Compound  Symmetry  Functional  Result
IrPdB  Fdd2, No. 43  r2SCAN  rms displacement along one axis at 298 K (Ir) 0.061 Å; rms displacement along one axis at 298 K (Pd) 0.081 Å; rms displacement along one axis at 298 K (B) 0.084 Å
clinopyroxene ZnSiO3  -  r2SCAN  rms displacement along one axis at 298 K (Zn) 0.090 Å; rms displacement along one axis at 298 K (Si) 0.069 Å; rms displacement along one axis at 298 K (O) 0.089 Å
SrTm2O4  Pnma, No. 62  r2SCAN  rms displacement along one axis at 298 K (Sr) 0.076 Å; rms displacement along one axis at 298 K (Tm) 0.061 Å; rms displacement along one axis at 298 K (O) 0.076 Å
AlAsO4  I-4  r2SCAN  rms displacement along one axis at 298 K (Al) 0.100 Å; rms displacement along one axis at 298 K (As) 0.097 Å; rms displacement along one axis at 298 K (O) 0.128 Å
Zn3As2O6  Pbam, No. 55  r2SCAN  rms displacement along one axis at 298 K (Zn) 0.108 Å; rms displacement along one axis at 298 K (As) 0.103 Å; rms displacement along one axis at 298 K (O) 0.126 Å
Ga7S10  R32  r2SCAN  rms displacement along one axis at 298 K (Ga) 0.102 Å; rms displacement along one axis at 298 K (S) 0.107 Å
FePtSbO6  P-31c, No. 163  r2SCAN+U  rms displacement along one axis at 298 K (Fe) 0.064 Å; rms displacement along one axis at 298 K (Pt) 0.048 Å; rms displacement along one axis at 298 K (Sb) 0.053 Å; rms displacement along one axis at 298 K (O) 0.069 Å
NaCN2H  Pbcm, No. 57  r2SCAN  rms displacement along one axis at 298 K (Na) 0.135 Å; rms displacement along one axis at 298 K (C) 0.120 Å; rms displacement along one axis at 298 K (N) 0.139 Å; rms displacement along one axis at 298 K (H) 0.223 Å
HoCuIn  P-62m  r2SCAN  rms displacement along one axis at 298 K (Ho) 0.086 Å; rms displacement along one axis at 298 K (Cu) 0.097 Å; rms displacement along one axis at 298 K (In) 0.087 Å
AgMnO2  C2/m, No. 12  r2SCAN+U  rms displacement along one axis at 298 K (Ag) 0.104 Å; rms displacement along one axis at 298 K (Mn) 0.079 Å; rms displacement along one axis at 298 K (O) 0.088 Å
ScCoSi  Pnma  r2SCAN  rms displacement along one axis at 298 K (Sc) 0.070 Å; rms displacement along one axis at 298 K (Co) 0.065 Å; rms displacement along one axis at 298 K (Si) 0.068 Å
CaBiO3  R3, No. 146  r2SCAN  rms displacement along one axis at 298 K (Ca) 0.084 Å; rms displacement along one axis at 298 K (Bi) 0.074 Å; rms displacement along one axis at 298 K (O) 0.096 Å
K2Mn(SeO4)2·2H2O  P-1  r2SCAN+U  rms displacement along one axis at 298 K (K) 0.153 Å; rms displacement along one axis at 298 K (Mn) 0.112 Å; rms displacement along one axis at 298 K (H) 0.192 Å; rms displacement along one axis at 298 K (Se) 0.112 Å; rms displacement along one axis at 298 K (O) 0.149 Å
rock-salt YP  Fm-3m, No. 225  r2SCAN  rms displacement along one axis at 298 K (Y) 0.071 Å; rms displacement along one axis at 298 K (P) 0.072 Å
BiMg2FeO6  R3, No. 146  r2SCAN+U  rms displacement along one axis at 298 K (Bi) 0.055 Å; rms displacement along one axis at 298 K (Mg) 0.072 Å; rms displacement along one axis at 298 K (Fe) 0.064 Å; rms displacement along one axis at 298 K (O) 0.072 Å
Mn5GaSe8  F-43m, No. 216  r2SCAN  rms displacement along one axis at 298 K (Mn) 0.112 Å; rms displacement along one axis at 298 K (Ga) 0.104 Å; rms displacement along one axis at 298 K (Se) 0.110 Å
Ca6VN5  P63/mcm, No. 193  r2SCAN  rms displacement along one axis at 298 K (Ca) 0.100 Å; rms displacement along one axis at 298 K (V) 0.076 Å; rms displacement along one axis at 298 K (N) 0.103 Å
MgGaON  Pca21, No. 29  r2SCAN  rms displacement along one axis at 298 K (Mg) 0.073 Å; rms displacement along one axis at 298 K (Ga) 0.062 Å; rms displacement along one axis at 298 K (O) 0.073 Å; rms displacement along one axis at 298 K (N) 0.068 Å
RbGdTe4  P4/nbm, No. 125  r2SCAN+rVV10  rms displacement along one axis at 298 K (Rb) 0.159 Å; rms displacement along one axis at 298 K (Gd) 0.115 Å; rms displacement along one axis at 298 K (Te) 0.124 Å
Sc2SbTe  P63/mmc, No. 194  r2SCAN+rVV10  rms displacement along one axis at 298 K (Sc) 0.095 Å; rms displacement along one axis at 298 K (Sb) 0.085 Å; rms displacement along one axis at 298 K (Te) 0.084 Å
ThCr2Si2-type BaZn2P2  -  r2SCAN  rms displacement along one axis at 298 K (Ba) 0.124 Å; rms displacement along one axis at 298 K (Zn) 0.104 Å; rms displacement along one axis at 298 K (P) 0.094 Å
Cu2FeAlO4  P-3m1  r2SCAN+U  rms displacement along one axis at 298 K (Cu) 0.097 Å; rms displacement along one axis at 298 K (Fe) 0.069 Å; rms displacement along one axis at 298 K (Al) 0.062 Å; rms displacement along one axis at 298 K (O) 0.069 Å
Mn3Fe3Si2  R3m, No. 160  r2SCAN  rms displacement along one axis at 298 K (Mn) 0.078 Å; rms displacement along one axis at 298 K (Fe) 0.078 Å; rms displacement along one axis at 298 K (Si) 0.085 Å
Ba3In(BO3)3  R-3, No. 148  r2SCAN  rms displacement along one axis at 298 K (Ba) 0.085 Å; rms displacement along one axis at 298 K (In) 0.072 Å; rms displacement along one axis at 298 K (B) 0.080 Å; rms displacement along one axis at 298 K (O) 0.095 Å
ZnInGaSe4  I-4, No. 82  r2SCAN+rVV10  rms displacement along one axis at 298 K (Zn) 0.117 Å; rms displacement along one axis at 298 K (In) 0.109 Å; rms displacement along one axis at 298 K (Ga) 0.103 Å; rms displacement along one axis at 298 K (Se) 0.103 Å
ordered CaTe0.2Se0.8  I4/m, No. 87  r2SCAN+rVV10  rms displacement along one axis at 298 K (Ca) 0.100 Å; rms displacement along one axis at 298 K (Te) 0.090 Å; rms displacement along one axis at 298 K (Se) 0.093 Å
MgTaN2  I41/amd, No. 141  r2SCAN  rms displacement along one axis at 298 K (Mg) 0.062 Å; rms displacement along one axis at 298 K (Ta) 0.055 Å; rms displacement along one axis at 298 K (N) 0.059 Å
CuSO4  P21/m  r2SCAN+rVV10  rms displacement along one axis at 298 K (Cu) 0.128 Å; rms displacement along one axis at 298 K (S) 0.111 Å; rms displacement along one axis at 298 K (O) 0.132 Å
MgInGaTe4  I-4, No. 82  r2SCAN+rVV10  rms displacement along one axis at 298 K (Mg) 0.136 Å; rms displacement along one axis at 298 K (In) 0.128 Å; rms displacement along one axis at 298 K (Ga) 0.121 Å; rms displacement along one axis at 298 K (Te) 0.122 Å
Ca6CoN5  P63/mcm, No. 193  r2SCAN  rms displacement along one axis at 298 K (Ca) 0.088 Å; rms displacement along one axis at 298 K (Co) 0.074 Å; rms displacement along one axis at 298 K (N) 0.094 Å
ordered Ge0.75Si0.25  P-4m2, No. 115  r2SCAN  rms displacement along one axis at 298 K (Ge) 0.082 Å; rms displacement along one axis at 298 K (Si) 0.082 Å
terlinguaite (Hg2OCl)  -  r2SCAN  rms displacement along one axis at 298 K (Hg) 0.123 Å; rms displacement along one axis at 298 K (O) 0.112 Å; rms displacement along one axis at 298 K (Cl) 0.142 Å